{"compound": "orthorhombic HfCo6Ga5 intermetallic", "space_group": "Cmmm, no. 65", "system": "(010) facet, 12.2 Å thick film", "method": "HISS", "maximum site-projected spin moment [Bohr magnetons]": 1.867}
{"compound": "monoclinic Ag6Rb6SbSe17", "space_group": "C2, no. 5", "method": "r2SCAN", "maximum site-projected spin moment [Bohr magnetons]": 0.292}
{"compound": "monoclinic O3W", "space_group": "P2_1/c, no. 14", "system": "point defect Sc_W (site 1 of 2), 1-in-8 replacement", "method": "r2SCAN", "maximum site-projected spin moment [Bohr magnetons]": 0.404}
{"compound": "trigonal Mg2CoBr6 (magnesium cobalt bromide)", "space_group": "P-31m, no. 162", "method": "BEEF-vdW", "maximum site-projected spin moment [Bohr magnetons]": 2.467}
{"compound": "monoclinic CaGa4O7 (calcium gallium oxide)", "space_group": "C2/c, no. 15", "system": "point defect Ru_Ga (site 2 of 2), 1-in-16 replacement", "method": "BEEF-vdW", "remark": "doubtful: differences from other cells or methods may come from unequal k-meshes, smearings or other settings", "maximum site-projected spin moment [Bohr magnetons]": 0.732}
{"compound": "orthorhombic LaFe2AlO6 (lanthanum iron aluminum oxide)", "space_group": "Imm2, no. 44", "method": "r2SCAN", "maximum site-projected spin moment [Bohr magnetons]": 3.998}
{"compound": "M-type GdTaO4", "space_group": "C2/c", "method": "EV93", "maximum site-projected spin moment [Bohr magnetons]": 6.757}
{"compound": "monoclinic Na2PuCl6 (sodium plutonium chloride)", "space_group": "C2/m, no. 12", "method": "PBEsol+SOC", "maximum site-projected spin moment [Bohr magnetons]": 3.836, "magnitude of the largest atomic orbital magnetic moment [Bohr magnetons]": 2.926}